| Crystal | Symmetry | Theory | Elastic constant C44 [GPa] | Poisson's ratio (Hill average) | Longitudinal speed of sound in a polycrystal [km/s] | Transverse speed of sound in a polycrystal [km/s] | Elastic Debye temperature [K] |
|---|---|---|---|---|---|---|---|
| Co3Mo4Pt3 | P3m1, #156 | EAM (force field) | 35.33 | 0.393 | 4.164 | 1.751 | 243.1 |